Computed values

InGaZnO4 (amorphous, low density, 5.24 g/cm³), O atom (bonded to 1 Ga and 2 Zn; 3.25 Å from the defect) at interstitial H (charge +1; as a hydroxyl; nearest metals Ga at 2.4 Å, Zn at 2.5 Å, Ga at 2.7 Å, Ga at 3.4 Å and Zn at 3.5 Å) by r2SCAN meta-GGA (remark: not checked against measurements; a learned potential made the glass; without the cell's charged background, about 0.2 eV higher per unit of positive charge; with the core hole its sign may differ) -> initial-state oxygen 1s core-electron binding energy minus its mean value in the film without defects 0.03 eV, ΔEB(O 1s, initial state) with respect to the same site in the defect-free cell -0.01 eV
a-In–Ga–Zn–O with cation ratio In:Ga:Zn = 3:1:2, O atom (bonded to 2 In and 2 Zn; 2.90 Å from the defect) at interstitial H (charge -1; as a hydroxyl; nearest metals Zn at 2.3 Å, Zn at 2.5 Å, In at 2.6 Å, In at 2.6 Å and In at 2.9 Å) by r2SCAN meta-GGA (remark: not checked against measurements; a learned potential made the glass; it may ionize in a larger cell; metals trap two of the electrons, and in HSE06 such forms are almost never as stable as charge +1; without the cell's charged background, about 0.2 eV higher per unit of positive charge; with the core hole its sign may differ) -> initial-state oxygen 1s core-electron binding energy minus its mean value in the film without defects -0.17 eV, ΔEB(O 1s, initial state) with respect to the same site in the defect-free cell 0.05 eV
amorphous indium-zinc oxide (1:1 In:Zn), O atom (neighbours Zn at 2.01 Å (which has 4 O), Zn at 2.05 Å (4 O), In at 2.18 Å (6 O), In at 2.19 Å (6 O)), pristine, quenched model 1 by r2SCAN meta-GGA (remark: not checked against measurements; a learned potential made the glass) -> initial-state oxygen 1s core-electron binding energy minus its mean value in the film without defects -0.23 eV
a-In–Ga–Zn–O with cation ratio In:Ga:Zn = 1:1:4, O atom (bonded to 4 Zn; 3.25 Å from the defect) at an O vacancy (charge +2; the missing O was bonded to 1 Ga and 3 Zn; nearest metals Zn at 1.8 Å, Zn at 2.3 Å, Zn at 2.3 Å, Ga at 2.3 Å and Ga at 3.2 Å) by r2SCAN meta-GGA (remark: not checked against measurements; a learned potential made the glass; includes a lasting rearrangement of the glass; without the cell's charged background, about 0.2 eV higher per unit of positive charge; with the core hole its sign may differ) -> initial-state oxygen 1s core-electron binding energy minus its mean value in the film without defects 0.24 eV, ΔEB(O 1s, initial state) with respect to the same site in the defect-free cell 0.24 eV
amorphous indium-zinc oxide (1:3 In:Zn), O atom (bonded to 2 In and 2 Zn; 2.80 Å from the defect) at interstitial H (charge -1; as H on metal; nearest metals Zn at 1.7 Å, Zn at 1.7 Å, In at 2.6 Å, Zn at 2.8 Å and Zn at 3.0 Å) by r2SCAN meta-GGA (remark: not checked against measurements; a learned potential made the glass; usually not the lowest form at this charge; includes a lasting rearrangement of the glass; without the cell's charged background, about 0.2 eV higher per unit of positive charge; with the core hole its sign may differ) -> initial-state oxygen 1s core-electron binding energy minus its mean value in the film without defects 0.23 eV, ΔEB(O 1s, initial state) with respect to the same site in the defect-free cell -0.13 eV
a-In–Ga–Zn–O with cation ratio In:Ga:Zn = 1:1:2, O atom (bonded to 3 In and 1 Zn; 2.64 Å from the defect) at interstitial H (charge -1; as a hydroxyl; nearest metals Ga at 2.3 Å, Zn at 2.4 Å, Zn at 2.5 Å, Ga at 2.6 Å and In at 2.8 Å) by r2SCAN meta-GGA (remark: not checked against measurements; a learned potential made the glass; metals trap two of the electrons, and in HSE06 such forms are almost never as stable as charge +1; includes a lasting rearrangement of the glass; without the cell's charged background, about 0.2 eV higher per unit of positive charge; with the core hole its sign may differ) -> initial-state oxygen 1s core-electron binding energy minus its mean value in the film without defects -0.38 eV, ΔEB(O 1s, initial state) with respect to the same site in the defect-free cell -0.17 eV
a-In–Ga–Zn–O with cation ratio In:Ga:Zn = 2:1:1, O atom (bonded to 1 In, 1 Ga and 1 Zn; 2.93 Å from the defect) at interstitial H (charge -1; as H on metal; nearest metals Zn at 1.6 Å, Zn at 1.7 Å, In at 2.6 Å, Ga at 2.9 Å and Zn at 3.2 Å) by r2SCAN meta-GGA (remark: not checked against measurements; a learned potential made the glass; usually not the lowest form at this charge; includes a lasting rearrangement of the glass; without the cell's charged background, about 0.2 eV higher per unit of positive charge; with the core hole its sign may differ) -> initial-state oxygen 1s core-electron binding energy minus its mean value in the film without defects 0.00 eV, ΔEB(O 1s, initial state) with respect to the same site in the defect-free cell -0.14 eV
Ga2O3 in the amorphous state, O atom (bonded to 3 Ga; 2.81 Å from the defect) at an O vacancy (charge 0; the missing O was bonded to 3 Ga; nearest metals Ga at 1.4 Å, Ga at 1.5 Å, Ga at 2.3 Å, Ga at 3.2 Å and Ga at 3.6 Å) by r2SCAN meta-GGA (remark: not checked against measurements; a learned potential made the glass; with the core hole its sign may differ) -> initial-state oxygen 1s core-electron binding energy minus its mean value in the film without defects -0.21 eV, ΔEB(O 1s, initial state) with respect to the same site in the defect-free cell -0.03 eV